[r2SCAN+rVV10] RuCpEt(CO)2 adsorbed on hydroxylated α-Al2O3(0001), with 15.3 bridging OH per nm², 0.73 intact molecules per nm²: Q_Bader(adsorbate), net = 0.00 e, adsorption-induced change in vacuum level, ΔE_vac = -0.20 eV
[HSE06] monoclinic HfO₂ [P2₁/c], C–H complex (C_O–Hᵢ), at the O site with 3 Hf neighbors (average distance 2.08 Å), spin moment 0 μB in the +3 charge state and 1 μB in the +2 charge state, with the +3 charge state in a metastable structure (remark: it has rearranged away from the named sites; one charge is never the lowest (negative U)): configuration coordinate displacement ΔQ for the +3/+2 transition = 5.67 amu^½ Å, largest shift in atomic position between the relaxed +3 and +2 charge states = 0.77 angstrom